## yttrium tungstate (Y2W3O12) in No. 15, temperature: 300
Boltzmann equation in PET-MAD, on a structure that the potential relaxed and DFT didn't results
relative coherence contribution to the lattice thermal conductivity at room temperature (BTE, machine-learned potential): 35.43 %
fraction of the scattering of heat-carrying phonons arising from four-phonon (4ph) processes at room temperature in a Boltzmann transport calculation with a machine learning interatomic potential (MLIP): 9.8 %
phonon mean free path at 50% cumulative lattice thermal conductivity at room temperature (BTE, machine-learning potential): 4.4 nm
MLIP lattice thermal conductivity in the a direction at room temperature from the phonon BTE: 1.36 W/(m·K)
lattice thermal conductivity along the b axis at room temperature from the Boltzmann transport equation with a machine-learning potential: 1.37 W/(m·K)
κL along c at room temperature (MLIP-BTE): 1.30 W/(m·K)

## BaSr3OTe3 in No. 129, temperature: 300
Boltzmann equation in PET-MAD, on a structure that the potential relaxed and DFT didn't results
relative coherence contribution to the lattice thermal conductivity at room temperature (BTE, machine-learned potential): 7.85 %
fraction of the scattering of heat-carrying phonons arising from four-phonon (4ph) processes at room temperature in a Boltzmann transport calculation with a machine learning interatomic potential (MLIP): 14.0 %
phonon mean free path at 50% cumulative lattice thermal conductivity at room temperature (BTE, machine-learning potential): 10.8 nm
MLIP lattice thermal conductivity in the a direction at room temperature from the phonon BTE: 3.57 W/(m·K)
lattice thermal conductivity along the b axis at room temperature from the Boltzmann transport equation with a machine-learning potential: 3.57 W/(m·K)
κL along c at room temperature (MLIP-BTE): 0.83 W/(m·K)